Crystal & System & Theory & Remark & Ir 4f7/2 binding energy (referenced to the Fermi level, calibrated to one measured line) [eV] & Ir 4f7/2 binding energy shift relative to the substrate peak [eV] & Initial-state Ir 4f7/2 chemical shift referenced to the substrate signal [eV] & Final-state component of the Ir 4f7/2 CLS (referenced to the substrate line) [eV] \\
\hline
p(2×2)-O/Ir(111) (0.25 ML, fcc hollow) & surface Ir atom (bonded to 9 Ir, and to F of the adsorbate; 1.2 Å below the adsorbate-free surface's top heavy atom; one of 2 alike) beside intact adsorbed TiF4, adsorbed at a surface density of 0.98 × 10¹⁴ per cm² & r2SCAN ΔSCF on r2SCAN+rVV10 geometries & its lab check passed, but had no case like this; partly dissociated, with a bond stretched by over 18%; a bond of the surface opens & 60.59 & -0.21 & -0.22 & 0.01 \\